Relaxed structures from a DFT study of these cases:
- an O vacancy with added H near the interface of orthorhombic HfO2(100) on amorphous SiO2
- an O vacancy near the interface of orthorhombic HfO2(100) on amorphous SiO2

They can include metastable forms and reference structures, such as a clean host or a free molecule. Learned potentials proposed many of the starting structures, and made any amorphous part.

A periodic cell (HHf50O173Si37, charge +1), relaxed in r2SCAN:
261
Lattice="11.2608 0 0 0.0512 11.2991 0 0 0 25.829" pbc="T T T"
O 11.149 10.229 0.035
O 6.696 1.073 0.132
O 2.855 6.012 0.162
O 4.918 7.644 0.212
O 9.261 1.894 0.292
O 0.323 6.754 0.323
O 7.223 8.838 0.268
O 4.843 4.132 0.427
O 2.44 10.914 0.392
Hf 2.404 1.838 0.937
Hf 9.065 4.105 0.941
Hf 1.076 4.945 0.934
Hf 3.534 9.283 1.07
Hf 11.242 8.573 1.174
Hf 6.798 10.687 1.244
Hf 5.876 2.782 1.347
Hf 4.607 5.873 1.272
Hf 10.42 0.609 1.431
Hf 8.189 7.376 1.395
O 8.75 10.694 1.748
O 4.22 1.585 1.785
O 10.857 3.678 1.84
O 6.544 6.176 1.869
O 1.841 8.413 1.89
O 7.671 3.313 2.415
O 2.017 3.393 2.43
O 5.318 10.051 2.398
O 0.945 1.087 2.458
O 9.888 7.896 2.546
O 8.854 5.581 2.573
O 4.147 7.881 2.643
O 6.468 1.009 2.716
O 3.23 5.565 2.667
O 10.995 10.185 2.673
O 5.295 3.964 3.047
O 0.722 6.097 2.952
O 7.478 8.611 3.003
O 3.015 10.665 3.039
O 9.765 1.608 3.122
Hf 4.594 0.507 3.593
Hf 0.264 2.835 3.602
Hf 7.027 5.089 3.629
Hf 2.41 7.293 3.6
Hf 9.235 9.654 3.698
Hf 7.918 1.803 4.005
Hf 3.42 4.051 4.005
Hf 10.263 6.273 4.002
Hf 5.628 8.555 3.951
Hf 1.257 10.833 3.975
O 3.472 1.948 4.466
O 10.292 4.209 4.518
O 5.794 6.488 4.478
O 1.241 8.739 4.504
O 8.058 11.044 4.523
O 0.502 1.285 5.038
O 9.527 8.072 5.044
O 5.039 10.313 5.02
O 7.271 3.552 5.051
O 2.732 5.803 5.116
O 1.663 3.535 5.21
O 8.425 5.803 5.202
O 3.921 8.048 5.246
O 6.141 1.29 5.296
O 10.666 10.336 5.254
O 4.647 4.241 5.727
O 0.154 6.498 5.735
O 6.908 8.783 5.694
O 2.435 11.034 5.74
O 9.113 2.007 5.77
Hf 0.067 8.595 6.249
Hf 2.293 1.791 6.261
Hf 9.067 4.068 6.268
Hf 4.558 6.319 6.251
Hf 6.824 10.848 6.256
Hf 10.32 0.62 6.598
Hf 5.843 2.863 6.634
Hf 1.355 5.111 6.635
Hf 8.085 7.397 6.574
Hf 3.631 9.633 6.599
O 6.395 6.201 7.113
O 1.908 8.496 7.127
O 4.109 1.728 7.187
O 10.892 3.941 7.166
O 8.639 10.767 7.155
O 0.831 1.129 7.629
O 9.859 7.929 7.631
O 5.392 10.198 7.649
O 7.613 3.425 7.706
O 3.151 5.63 7.683
O 8.756 5.66 7.825
O 10.997 10.168 7.818
O 6.503 1.149 7.928
O 1.988 3.366 7.893
O 4.263 7.939 7.853
O 7.495 8.506 8.349
O 9.738 1.721 8.437
O 5.255 3.934 8.415
O 0.767 6.229 8.354
O 3.056 10.76 8.386
Hf 4.736 0.616 8.916
Hf 0.175 2.865 8.908
Hf 6.929 5.202 8.886
Hf 2.495 7.404 8.851
Hf 9.176 9.702 8.865
Hf 1.203 10.804 9.144
Hf 10.167 6.409 9.161
Hf 7.889 1.917 9.316
Hf 3.433 4.041 9.27
Hf 5.676 8.662 9.283
O 1.212 8.737 9.648
O 5.653 6.558 9.69
O 10.304 4.343 9.827
O 8.179 11.203 9.901
O 3.519 1.939 9.954
O 0.583 1.228 10.2
O 2.708 5.8 10.227
O 9.583 8.138 10.228
O 5.122 10.423 10.253
O 7.269 3.708 10.388
O 8.383 5.964 10.388
O 10.649 10.355 10.362
O 1.604 3.517 10.522
O 3.861 8.158 10.548
O 6.142 1.458 10.581
O 4.606 4.281 11.034
O 11.287 6.545 11.043
O 6.972 8.908 10.962
O 9.097 2.207 11.138
O 2.234 10.817 11.112
Hf 4.441 6.366 11.424
Hf 0.153 8.66 11.411
Hf 2.241 1.557 11.455
Hf 9.006 4.269 11.474
Hf 6.729 10.931 11.624
Hf 10.003 0.464 11.677
Hf 1.213 5.144 11.709
Hf 8.219 7.554 11.837
Hf 5.895 3.041 12.068
O 6.371 6.327 12.139
O 1.815 8.268 12.33
Hf 3.362 9.506 12.287
O 10.838 3.95 12.46
O 8.478 11.032 12.521
O 2.864 5.789 12.78
O 3.489 0.921 12.913
O 9.899 8.259 12.87
O 8.809 5.803 12.987
O 11.028 10.444 12.982
O 6.097 1.256 13.084
O 1.872 3.179 13.127
O 5.219 10.317 13.069
Si 0.202 2.588 13.165
O 7.473 3.795 13.179
O 4.583 7.638 13.188
O 4.497 3.391 13.524
O 7.281 8.22 13.549
Si 6.093 7.171 13.565
Si 4.82 0.479 13.757
O 0.728 5.91 13.833
Si 10.347 9.367 14.009
Si 7.826 5.122 14.127
H 11.254 6.477 14.097
O 2.774 9.843 14.191
Si 3.097 3.422 14.293
Si 2.308 6.121 14.308
O 6.481 5.951 14.604
O 11.056 2.548 14.707
O 0.345 8.692 14.777
O 2.793 4.806 15.088
O 9.212 9.648 15.121
O 2.542 7.41 15.198
Si 1.915 8.925 15.177
O 4.784 0.678 15.376
O 2.828 2.281 15.406
O 8.718 4.946 15.456
O 0.364 0.245 15.951
Si 11.028 1.736 16.097
Si 4.081 1.823 16.327
O 9.486 7.34 16.353
O 9.467 1.585 16.491
O 4.993 3.174 16.493
Si 9.19 8.932 16.597
Si 9.386 5.762 16.703
O 1.812 9.497 16.701
O 10.802 5.039 17.014
O 0.552 2.635 17.192
O 7.451 3.084 17.229
Si 0.573 10.444 17.152
O 7.763 9.118 17.386
O 10.437 9.621 17.392
Si 6 3.589 17.697
O 3.655 1.386 17.834
Si 8.656 2.17 17.758
Si 11.065 3.793 18.044
O 6.07 5.16 18.114
O 8.607 5.577 18.082
O 0.897 11.294 18.488
O 8.034 0.944 18.591
O 9.701 3.088 18.603
Si 7.045 8.899 18.859
O 5.544 2.743 18.994
Si 7.308 5.803 18.985
O 5.428 9.031 19.133
Si 4.238 1.843 19.302
O 0.685 4.28 19.283
O 7.293 7.372 19.282
O 1.239 6.867 19.645
Si 8.401 0.1 19.915
O 7.748 9.951 19.862
Si 0.314 10.921 19.953
O 10.026 11.247 20.025
O 4.707 0.536 20.101
O 0.521 9.34 20.056
O 3.279 2.655 20.347
Si 1.146 5.398 20.328
O 7.456 5.048 20.398
O 3.053 8.696 20.365
Si 1.521 8.196 20.536
Si 4.66 8.762 20.561
O 2.618 5.09 20.89
O 0.976 0.45 21.121
O 7.946 0.94 21.192
O 5.07 4.355 21.158
O 5.166 7.412 21.307
Si 3.56 3.898 21.389
O 0.167 5.473 21.624
Si 4.68 0.167 21.683
Si 6.563 4.616 21.673
O 5.044 9.893 21.661
O 1.061 7.891 22.065
O 3.256 0.434 22.339
O 7.195 3.268 22.27
Si 7.221 1.671 22.398
Si 1.687 0.661 22.537
O 5.738 1.048 22.528
O 6.471 5.767 22.813
Si 0.435 6.573 22.792
Si 5.437 7.016 22.858
O 3.381 3.666 22.992
O 1.393 2.137 23.136
O 4.056 6.689 23.621
O 10.336 6.733 23.648
O 1.235 10.881 23.649
O 8.085 1.392 23.748
O 6.149 8.216 23.713
O 1.588 6.173 23.841
Si 2.522 2.847 24.101
Si 2.791 6.94 24.631
O 3.322 1.737 24.944
O 2.615 8.468 25.142
Si 7.897 1.912 25.239
Si 10.13 6.42 25.238
Si 5.854 8.676 25.214
Si 1.14 11.065 25.233
O 1.877 3.573 25.466
O 10.625 4.767 25.495
O 7.405 3.412 25.606
O 5.181 10.099 25.607
O 0.585 1.235 25.759
O 8.586 5.878 25.799
O 9.632 7.972 25.825

A periodic cell (HHf50O173Si37, charge +1), relaxed in r2SCAN:
261
Lattice="11.2608 0 0 0.0512 11.2991 0 0 0 25.829" pbc="T T T"
O 11.15 10.247 0.037
O 6.696 1.09 0.128
O 2.854 6.027 0.177
O 4.918 7.655 0.21
O 9.261 1.914 0.298
O 0.316 6.77 0.333
O 7.221 8.852 0.26
O 4.844 4.149 0.423
O 2.441 10.929 0.393
Hf 2.404 1.857 0.934
Hf 9.063 4.123 0.941
Hf 1.073 4.958 0.927
Hf 3.533 9.291 1.057
Hf 11.238 8.591 1.177
Hf 6.797 10.701 1.236
Hf 5.877 2.799 1.342
Hf 4.609 5.887 1.276
Hf 10.419 0.626 1.432
Hf 8.187 7.396 1.394
O 8.749 10.711 1.744
O 4.22 1.605 1.782
O 10.854 3.698 1.842
O 6.544 6.197 1.87
O 1.838 8.437 1.89
O 7.668 3.333 2.413
O 2.016 3.414 2.422
O 5.312 10.073 2.39
O 0.943 1.108 2.462
O 9.885 7.915 2.547
O 8.852 5.6 2.574
O 4.145 7.902 2.636
O 6.469 1.027 2.71
O 3.232 5.59 2.674
O 10.991 10.204 2.679
O 5.292 3.988 3.041
O 0.722 6.117 2.956
O 7.474 8.637 2.997
O 3.01 10.688 3.05
O 9.764 1.626 3.124
Hf 4.593 0.527 3.588
Hf 0.262 2.854 3.6
Hf 7.026 5.109 3.627
Hf 2.406 7.32 3.597
Hf 9.232 9.671 3.7
Hf 5.623 8.577 3.944
Hf 7.916 1.82 4.001
Hf 3.415 4.074 3.999
Hf 10.262 6.292 4.001
Hf 1.252 10.853 3.979
O 3.47 1.971 4.463
O 10.286 4.225 4.518
O 5.795 6.511 4.477
O 1.233 8.761 4.505
O 8.053 11.062 4.519
O 0.495 1.308 5.048
O 7.267 3.568 5.045
O 9.522 8.091 5.042
O 5.035 10.332 5.015
O 2.734 5.83 5.117
O 1.659 3.562 5.2
O 8.425 5.818 5.204
O 3.915 8.073 5.236
O 6.137 1.307 5.286
O 10.664 10.357 5.27
O 4.637 4.266 5.722
O 0.154 6.522 5.732
O 6.904 8.798 5.689
O 2.424 11.056 5.746
O 9.111 2.022 5.776
Hf 2.29 1.814 6.25
Hf 4.559 6.349 6.248
Hf 6.819 10.86 6.247
Hf 9.063 4.083 6.265
Hf 0.062 8.614 6.258
Hf 10.316 0.638 6.614
Hf 5.822 2.885 6.616
Hf 1.37 5.148 6.625
Hf 8.08 7.411 6.574
Hf 3.619 9.653 6.594
O 6.395 6.202 7.109
O 1.904 8.509 7.122
O 4.101 1.732 7.171
O 10.9 3.978 7.162
O 8.634 10.794 7.15
O 9.858 7.93 7.623
O 5.376 10.222 7.644
O 0.834 1.163 7.653
O 7.595 3.431 7.683
O 3.159 5.661 7.689
O 8.741 5.659 7.833
O 4.269 7.961 7.835
O 6.479 1.167 7.903
O 2.021 3.399 7.869
O 10.976 10.199 7.856
O 7.49 8.527 8.329
O 5.252 3.936 8.419
O 0.771 6.234 8.355
O 3.033 10.775 8.398
O 9.739 1.77 8.458
Hf 4.707 0.635 8.907
Hf 0.235 2.915 8.87
Hf 6.908 5.209 8.89
Hf 2.51 7.427 8.858
Hf 9.149 9.715 8.882
Hf 10.168 6.399 9.145
Hf 7.851 1.91 9.237
Hf 1.185 10.826 9.183
Hf 3.424 4.089 9.302
Hf 5.667 8.695 9.274
O 1.205 8.754 9.635
O 5.668 6.591 9.673
O 10.258 4.289 9.844
O 8.105 11.208 9.828
O 3.514 1.958 9.96
O 0.516 1.279 10.247
O 2.718 5.845 10.242
O 9.585 8.133 10.196
O 5.119 10.463 10.252
O 7.341 3.694 10.399
O 8.375 5.999 10.399
O 10.647 10.334 10.441
O 1.623 3.544 10.532
O 3.872 8.206 10.511
O 6.151 1.502 10.566
H 10.01 2.442 10.731
O 6.991 8.956 10.934
O 4.652 4.32 11.013
O 11.26 6.523 11.018
O 2.186 10.854 11.122
O 9.188 2.18 11.175
Hf 4.429 6.425 11.429
Hf 0.174 8.574 11.404
Hf 2.241 1.596 11.467
Hf 8.973 4.396 11.533
Hf 6.74 10.972 11.594
Hf 1.216 5.199 11.839
Hf 8.212 7.613 11.833
Hf 10.167 0.372 11.851
Hf 5.889 3.07 12.06
O 6.369 6.389 12.134
O 1.858 8.251 12.282
Hf 3.368 9.555 12.326
O 10.8 3.911 12.459
O 8.503 11.112 12.484
O 3.006 5.753 12.801
O 9.888 8.322 12.838
O 3.494 0.856 12.896
O 8.783 5.872 13.008
O 6.116 1.281 13.061
O 1.866 3.132 13.141
O 4.595 7.745 13.144
O 5.263 10.334 13.062
O 11.085 10.438 13.142
Si 0.195 2.596 13.221
O 7.468 3.857 13.166
O 4.475 3.329 13.5
O 7.284 8.284 13.539
Si 6.084 7.246 13.552
Si 4.852 0.492 13.745
O 0.783 5.829 13.724
Si 7.801 5.183 14.147
Si 10.383 9.285 14.076
O 2.76 9.8 14.207
Si 3.094 3.395 14.311
Si 2.265 6.048 14.292
O 6.455 6.021 14.596
O 11.069 2.536 14.765
O 0.367 8.609 14.822
O 2.808 4.761 15.112
O 2.587 7.343 15.176
Si 1.938 8.834 15.196
O 9.232 9.601 15.158
O 4.824 0.675 15.362
O 2.839 2.232 15.407
O 8.673 4.965 15.472
O 0.407 0.212 15.985
Si 11.049 1.692 16.141
Si 4.102 1.801 16.324
O 9.494 7.324 16.416
O 9.483 1.52 16.522
O 5 3.163 16.483
Si 9.217 8.911 16.646
Si 9.402 5.741 16.713
O 1.85 9.433 16.713
O 10.796 4.973 17.004
O 7.459 3.052 17.202
Si 0.627 10.395 17.17
O 0.557 2.583 17.252
O 7.79 9.128 17.425
O 10.478 9.595 17.422
Si 6.016 3.578 17.68
O 3.69 1.358 17.832
Si 8.646 2.131 17.761
Si 11.047 3.756 18.065
O 6.098 5.149 18.095
O 8.637 5.546 18.105
O 0.979 11.224 18.514
O 7.982 0.928 18.6
O 9.681 3.048 18.618
Si 7.059 8.89 18.887
O 5.557 2.748 18.986
Si 7.326 5.786 18.985
O 5.441 9.03 19.148
Si 4.26 1.838 19.297
O 0.644 4.267 19.309
O 7.299 7.356 19.285
O 1.199 6.862 19.656
Si 8.403 0.093 19.916
O 7.763 9.935 19.904
O 10.037 11.274 19.946
Si 0.319 10.91 19.958
O 4.74 0.543 20.112
O 0.481 9.33 20.132
O 3.285 2.652 20.327
Si 1.121 5.39 20.336
O 3.039 8.68 20.331
O 7.455 5.034 20.401
Si 1.51 8.185 20.547
Si 4.643 8.753 20.557
O 2.602 5.084 20.877
O 0.95 0.459 21.133
O 5.058 4.366 21.142
O 7.984 0.933 21.208
O 5.149 7.406 21.308
Si 3.552 3.897 21.37
O 0.161 5.462 21.647
Si 4.679 0.163 21.689
Si 6.551 4.608 21.668
O 4.995 9.882 21.67
O 1.107 7.864 22.088
O 3.253 0.473 22.324
O 7.164 3.251 22.267
Si 7.23 1.656 22.401
Si 1.682 0.676 22.536
O 5.761 1.002 22.545
O 6.46 5.758 22.811
Si 0.443 6.562 22.809
Si 5.429 7.009 22.856
O 3.378 3.665 22.976
O 1.381 2.149 23.14
O 4.05 6.686 23.627
O 10.342 6.752 23.653
O 6.145 8.211 23.709
O 1.247 10.891 23.653
O 8.101 1.405 23.753
O 1.583 6.152 23.87
Si 2.519 2.859 24.093
Si 2.788 6.941 24.637
O 3.319 1.752 24.941
O 2.612 8.473 25.14
Si 7.9 1.929 25.24
Si 10.128 6.439 25.241
Si 5.853 8.684 25.206
Si 1.142 11.081 25.234
O 1.877 3.588 25.46
O 10.621 4.783 25.493
O 7.406 3.429 25.604
O 5.18 10.108 25.596
O 0.585 1.25 25.761
O 8.585 5.897 25.8
O 9.63 7.992 25.825

A periodic cell (HHf50O173Si37, net moment 1 μB), relaxed in r2SCAN:
261
Lattice="11.2608 0 0 0.0512 11.2991 0 0 0 25.829" pbc="T T T"
O 9.634 7.968 0.002
O 11.151 10.223 0.042
O 6.7 1.063 0.125
O 2.864 6.009 0.157
O 4.924 7.637 0.22
O 9.262 1.879 0.274
O 0.33 6.757 0.324
O 7.225 8.841 0.276
O 4.855 4.135 0.416
O 2.439 10.914 0.4
Hf 2.398 1.835 0.949
Hf 9.062 4.1 0.94
Hf 1.081 4.946 0.949
Hf 3.534 9.284 1.089
Hf 11.236 8.569 1.19
Hf 5.872 2.777 1.342
Hf 4.605 5.865 1.285
Hf 6.793 10.687 1.259
Hf 10.412 0.606 1.441
Hf 8.185 7.372 1.402
O 4.217 1.585 1.791
O 10.854 3.668 1.836
O 8.744 10.695 1.756
O 6.544 6.175 1.867
O 1.838 8.411 1.891
O 7.661 3.308 2.407
O 2.007 3.385 2.425
O 5.305 10.046 2.405
O 0.936 1.082 2.468
O 8.849 5.575 2.567
O 4.139 7.871 2.647
O 9.879 7.893 2.554
O 6.459 1.004 2.72
O 3.201 5.558 2.655
O 10.983 10.183 2.684
O 0.707 6.094 2.948
O 5.28 3.977 3.029
O 7.469 8.613 3.003
O 3.003 10.661 3.046
O 9.752 1.606 3.123
Hf 4.584 0.504 3.61
Hf 0.25 2.83 3.61
Hf 7.021 5.086 3.633
Hf 2.401 7.291 3.611
Hf 9.226 9.65 3.718
Hf 7.908 1.795 4.02
Hf 3.407 4.047 4.006
Hf 10.251 6.269 4.011
Hf 5.619 8.552 3.964
Hf 1.245 10.828 3.993
O 3.456 1.947 4.464
O 10.273 4.201 4.513
O 5.782 6.482 4.47
O 1.225 8.735 4.503
O 8.047 11.038 4.54
O 7.254 3.544 5.046
O 9.512 8.066 5.05
O 5.023 10.308 5.027
O 0.482 1.283 5.054
O 2.721 5.794 5.108
O 1.645 3.533 5.193
O 8.412 5.797 5.195
O 3.906 8.042 5.242
O 6.128 1.282 5.3
O 10.653 10.329 5.275
O 4.634 4.233 5.716
O 0.142 6.493 5.73
O 6.896 8.778 5.695
O 2.416 11.03 5.746
O 9.1 1.995 5.774
Hf 2.26 1.795 6.272
Hf 9.051 4.061 6.276
Hf 4.538 6.314 6.259
Hf 0.059 8.587 6.271
Hf 6.801 10.843 6.282
Hf 10.303 0.613 6.639
Hf 5.817 2.858 6.644
Hf 1.345 5.104 6.642
Hf 8.072 7.39 6.585
Hf 3.602 9.624 6.613
O 6.377 6.193 7.1
O 1.897 8.469 7.121
O 4.091 1.705 7.164
O 10.877 3.935 7.158
O 8.616 10.763 7.198
O 9.848 7.919 7.636
O 0.82 1.126 7.663
O 7.591 3.41 7.699
O 3.135 5.622 7.677
O 5.361 10.185 7.65
O 8.727 5.651 7.809
O 4.248 7.921 7.843
O 10.991 10.162 7.848
O 6.478 1.123 7.937
O 1.979 3.362 7.86
O 0.753 6.209 8.346
O 7.48 8.506 8.341
O 9.705 1.701 8.435
O 5.221 3.916 8.41
O 3.024 10.744 8.389
Hf 4.665 0.645 8.914
Hf 0.172 2.863 8.925
Hf 6.899 5.194 8.891
Hf 2.494 7.371 8.874
Hf 9.187 9.67 8.886
Hf 10.157 6.347 9.167
Hf 1.195 10.8 9.226
Hf 7.864 1.928 9.316
Hf 3.389 4.031 9.316
Hf 5.653 8.639 9.273
O 5.645 6.559 9.675
O 1.225 8.718 9.651
O 10.195 4.287 9.772
O 3.438 1.945 9.93
O 8.24 11.199 10.047
O 2.713 5.797 10.247
O 9.554 8.084 10.206
O 5.081 10.419 10.235
O 0.458 1.219 10.256
O 7.233 3.704 10.375
O 8.345 5.947 10.381
O 10.658 10.264 10.393
O 6.08 1.448 10.534
O 1.528 3.526 10.469
O 3.85 8.165 10.541
O 6.958 8.927 10.935
O 4.598 4.269 11.046
O 11.271 6.471 11.019
O 8.991 2.181 11.124
O 2.219 10.854 11.143
Hf 4.412 6.382 11.449
Hf 0.141 8.532 11.394
Hf 2.156 1.654 11.549
Hf 8.985 4.262 11.478
Hf 6.6 10.942 11.535
Hf 9.975 0.467 11.623
Hf 8.202 7.545 11.825
Hf 1.217 5.108 11.914
Hf 5.898 3.067 12.092
O 6.355 6.351 12.143
O 1.796 8.284 12.346
Hf 3.319 9.528 12.324
O 10.786 3.858 12.431
O 8.366 10.991 12.659
O 2.96 5.858 12.812
O 9.872 8.299 12.841
O 3.503 0.955 12.914
O 6.122 1.244 13.044
O 2.137 3.295 12.956
O 8.794 5.827 12.963
O 10.937 10.518 13.018
Si 11.104 2.372 13.117
O 5.21 10.341 13.057
O 7.489 3.819 13.185
O 4.602 7.725 13.175
O 7.283 8.258 13.53
O 4.661 3.428 13.614
Si 6.087 7.214 13.562
H 8.311 10.885 13.62
Si 4.826 0.511 13.745
O 0.751 5.817 13.771
Si 10.367 9.36 13.998
Si 7.837 5.158 14.124
Si 3.171 3.48 14.238
O 2.767 9.846 14.23
Si 2.231 6.09 14.318
O 6.503 6.003 14.607
O 0.087 2.588 14.691
O 0.338 8.75 14.811
O 2.873 4.826 15.096
O 9.188 9.669 15.087
O 2.507 7.395 15.21
Si 1.91 8.904 15.209
O 4.837 0.695 15.367
O 2.899 2.317 15.352
O 8.728 4.971 15.454
O 0.433 0.274 15.965
Si 11.176 1.797 16.07
Si 4.119 1.859 16.296
O 9.583 1.71 16.406
O 9.485 7.373 16.368
O 5.068 3.175 16.506
Si 9.182 8.959 16.577
Si 9.432 5.785 16.679
O 1.8 9.485 16.742
O 10.848 5.063 17.004
O 0.662 2.675 17.208
Si 0.574 10.463 17.154
O 7.519 3.065 17.26
O 7.747 9.155 17.354
O 10.409 9.677 17.373
Si 8.774 2.187 17.719
Si 6.064 3.568 17.715
O 3.673 1.424 17.808
Si 11.142 3.828 18.031
O 6.126 5.139 18.135
O 8.663 5.582 18.074
O 0.792 0.032 18.498
O 8.229 0.899 18.518
O 9.791 3.1 18.599
Si 7.059 8.917 18.835
O 5.596 2.71 19.006
Si 7.365 5.813 18.974
O 5.446 9.036 19.131
O 7.328 7.39 19.245
Si 4.253 1.851 19.282
O 0.748 4.315 19.282
O 1.315 6.884 19.662
O 7.76 9.976 19.835
Si 8.45 0.106 19.903
O 0.576 9.345 20.03
Si 0.336 10.924 19.977
O 4.662 0.52 20.08
O 10.049 11.198 20.185
O 3.32 2.677 20.344
Si 1.196 5.418 20.341
O 7.506 5.095 20.411
O 3.095 8.728 20.416
Si 1.565 8.215 20.552
Si 4.705 8.783 20.574
O 2.654 5.101 20.933
O 1.043 0.449 21.12
O 7.916 1.006 21.112
O 5.114 4.368 21.162
O 5.208 7.43 21.315
Si 3.605 3.905 21.401
O 0.191 5.5 21.617
Si 4.696 0.182 21.669
Si 6.606 4.648 21.674
O 5.119 9.92 21.658
O 1.065 7.92 22.072
O 7.248 3.306 22.275
O 3.29 0.406 22.375
Si 7.235 1.706 22.364
O 5.739 1.112 22.479
Si 1.721 0.658 22.552
O 6.499 5.787 22.825
Si 0.448 6.593 22.795
Si 5.457 7.029 22.868
O 3.428 3.655 23.004
O 1.431 2.139 23.139
O 4.071 6.695 23.617
O 8.077 1.385 23.722
O 10.349 6.737 23.652
O 6.157 8.23 23.727
O 1.238 10.886 23.658
O 1.605 6.187 23.835
Si 2.554 2.85 24.113
Si 2.807 6.946 24.634
O 3.341 1.738 24.963
O 2.632 8.472 25.143
Si 7.897 1.901 25.223
Si 10.137 6.419 25.244
Si 5.853 8.677 25.231
Si 1.139 11.063 25.244
O 1.888 3.575 25.469
O 10.631 4.768 25.5
O 7.41 3.402 25.591
O 5.178 10.098 25.621
O 0.585 1.234 25.765
O 8.59 5.875 25.796
